DFT results

Compound & Space group & Case & Theory & Remark & Result & experiment \\
\hline
Cu2SnCl6 & R-3 & sheet, 1 layer & MGGAC & doubtful: the run may have ended in a false, metastable or unconverged electronic or spin state & ionization energy 5.97 eV & - \\
tetragonal Ni2SmGe2 & I4/mmm & (100)-oriented surface, slab thickness = 4.1 Å & HSE12 & doubtful: the result may have an error that comes from the set-up or the analysis & largest spin moment on one atom 5.833 μB & - \\
tetragonal BaMgAu & P4/nmm, tetragonal & - & r²SCAN & - & density of states within about 0.2 eV of the Fermi level 0.684 states/eV per atom & - \\
orthorhombic V$_{11}$Pt & Immm, orthorhombic & - & HSEsol & - & computed band gap 0.00 eV & - \\
orthorhombic Ca$_2$SnO$_4$ & Pbam, orthorhombic & substitutional Rh impurity at the Ca site, substitution level 1/8 & vdW-DF-cx & doubtful: it includes the strain energy of another functional's geometry & substitution energy 7.77 eV & - \\
cubic CeO$_2$ & - & (110) surface plane, 9.5 Å thick layer & HISS & doubtful: it includes the strain energy of another functional's geometry & surface energy 1.34 J/m2 & CeO2 (Fm-3m): mean surface energy = 1.16 J/m² (surface enthalpy, anhydrous surface, averaged over facets, calorimetry on nanoparticles) \\
monoclinic MgZn$_3$Sn$_2$O$_8$ & C2/m, monoclinic & neutral Sn monovacancy, 28-atom supercell & HSE & - & computed widest gap near the Fermi level 1.042 eV; computed gap between filled and empty levels 0.161 eV; net spin moment of the cell 4 μB; largest spin moment on one atom 0.812 μB & - \\
Pt2Ni3Al5 & P4/mmm & (110) surface, 8.3 Å film & GGA-PBEsol & - & computed band gap 0.00 eV & - \\
tetragonal Ca$_5$ZnIn$_4$ & P4/mmm, tetragonal & - & GGA-PBEsol & - & elastic constant C33 44.79 GPa; elastic constant C44 38.76 GPa; Poisson's ratio (Hill average) 0.290; longitudinal speed of sound in a polycrystal 3.731 km/s; transverse speed of sound in a polycrystal 2.030 km/s; elastic Debye temperature 225.8 K & - \\
rhombohedral La$_2$SeF$_2$Cl$_2$ & R-3m, rhombohedral & neutral La monovacancy, 28-atom supercell & optB88-vdW & doubtful: the cell, or its vacuum, may be too small for this result & net spin moment of the cell 0.997 μB; largest spin moment on one atom 0.390 μB & - \\
monoclinic InAlSe$_2$ & C2/c, monoclinic & (001) surface plane, 12.3 Å thick layer & GGA-PBEsol & - & surface energy 0.50 J/m2 & - \\
monoclinic FePt$_5$ & C2/m, monoclinic & substitutional Al impurity at the Pt site (site 2 of 3), substitution level 1/40 & MACE-MPA-0 (machine-learned potential) & - & substitution energy -1.97 eV & - \\
monoclinic Ni$_2$AlSi$_2$Ge & P2$_1$, monoclinic & - & r²SCAN & - & computed band gap 0.00 eV & - \\
Mg6CrMnO8 & P4/mmm & neutral O vacancy (next to 4 Mg and 2 Mn), 32-atom cell & r²SCAN & - & density of states within about 0.4 eV of the Fermi level 0.120 states/eV per atom; spin polarisation near the Fermi level -25.40 %; net spin moment of the cell 17.27 μB; largest spin moment on one atom 4.179 μB & - \\
B1 InSe & - & (001) surface plane, 14.5 Å thick layer & r²SCAN & - & surface energy 0.25 J/m2 & - \\
tetragonal Sr$_2$Cu$_3$InSn$_4$ & P-4m2, tetragonal & substitutional Zn impurity at the Cu site (5-fold site), substitution level 1/12 & HSE & - & density of states within about 0.4 eV of the Fermi level 0.257 states/eV per atom & - \\
TaNb3P4 & Cm & - & PET-OMAD-S (machine-learned potential) & - & bulk modulus 172 GPa & - \\
CuAlSe2 & R3m & (11-20) surface, 7.9 Å film & GGA-PBEsol & - & electron affinity 4.19 eV & - \\
orthorhombic AlNbO$_4$ & P2$_1$2$_1$2, orthorhombic & - & HSE & - & computed widest gap near the Fermi level 3.869 eV; computed gap between filled and empty levels 3.869 eV & - \\
orthorhombic Pb$_3$CdSeTe$_3$ & Amm2, orthorhombic & (010) surface plane, 17.6 Å thick layer & HSE & - & electron affinity 3.64 eV & - \\
tetragonal IrNi$_3$ & P4/mmm, tetragonal & - & r²SCAN & - & lattice constant a 2.589 Å; lattice constant c 6.970 Å; density 13.09 g/cm³; mean distance to the nearest neighbour 2.499 Å; shortest distance between two atoms 2.470 Å & - \\
hexagonal Sc$_5$Si$_3$ & P6$_3$/mcm, hexagonal & - & r²SCAN & - & density of states within about 0.4 eV of the Fermi level 0.602 states/eV per atom & - \\
trigonal MgCO$_3$ & P321, trigonal & neutral Mg monovacancy (site 1 of 2), 45-atom supercell & r²SCAN & - & net spin moment of the cell 2 μB; largest spin moment on one atom 0.126 μB & - \\
tetragonal YSc$_5$N$_6$ & P4/mmm, tetragonal & substitutional Hf impurity at the Sc site (site 2 of 3), substitution level 1/20 & r²SCAN & - & computed widest gap near the Fermi level 0.211 eV; computed gap between filled and empty levels 0.000 eV & - \\
orthorhombic CaGa$_2$Al & Pnma, orthorhombic & (001) surface plane, 16.7 Å thick layer & LDA & doubtful: it includes the strain energy of another functional's geometry & surface energy 0.98 J/m2 & - \\
MgCu2SiS4 & Pmn21 & Ta substituting for Mg, 1 in 4 & r²SCAN+D3(BJ) & - & substitution energy 4.24 eV & - \\
monoclinic KLiMgO$_2$ & C2/m, monoclinic & - & MACE-MPA-0+D3(BJ) (machine-learned potential) & - & lowest optical phonon at the zone centre (negative if imaginary) 66.29 cm⁻¹ & - \\
Zr3TiSb2As2 & P3m1 & neutral Ti-on-As antisite (next to 3 Ti and 3 Zr), 32-atom cell & v2-sregTM & - & density of states within about 0.4 eV of the Fermi level 0.569 states/eV per atom & - \\
Pd13Au3 & Amm2 & - & BEEF-vdW & - & density of states within about 0.4 eV of the Fermi level 1.535 states/eV per atom & - \\
HfTi2ZrO & P4/mmm & - & HSE12s & - & density of states within about 0.4 eV of the Fermi level 0.589 states/eV per atom & - \\
TaMnTe2 & - & neutral Mn vacancy in a sheet, 32-atom cell & HSE & doubtful: the k-mesh, or the interpolation on it, may be too coarse & net spin moment of the cell 16.61 μB & - \\
monoclinic Y$_4$Hf$_4$Zn$_7$Cd & C2/m, monoclinic & two widely spaced dopants & SOGGA & - & density of states within about 0.4 eV of the Fermi level 0.724 states/eV per atom & - \\